{"compound": "cadmium silicon diphosphide", "space_group": "I-42d, No. 122", "method": "SCAN+rVV10", "formation energy [eV per atom]": -0.3, "experiment": "formation enthalpy -108.8 kJ/mol"}
{"compound": "manganese gallium sulfide", "space_group": "P-3m1, No. 164", "method": "rVV10", "remark": "not the ground state", "formation energy [eV per atom]": -0.7}
{"compound": "Li4HF3", "space_group": "Pm-3m, No. 221", "method": "r2SCAN+D4", "formation energy [eV per atom]": -2.5}
{"compound": "Cs4CdHgBr2", "space_group": "Amm2", "method": "HSE06", "formation energy [eV per atom]": -1.0}
{"compound": "NiCuHf2", "space_group": "Amm2, No. 38", "method": "r2SCAN", "formation energy [eV per atom]": -0.3}
{"compound": "Sc2MgB6", "space_group": "P6/mmm, No. 191", "method": "PET-MAD-S 1.6 (machine-learned potential)", "formation energy [eV per atom]": -0.7}
{"compound": "Sc2Pd2Zn", "space_group": "Immm", "method": "WC", "remark": "doubtful: it includes the strain energy of another functional's geometry", "formation energy [eV per atom]": -0.8}
{"compound": "ScAsO3", "space_group": "R3m, No. 160", "method": "PBEsol", "formation energy [eV per atom]": -2.4}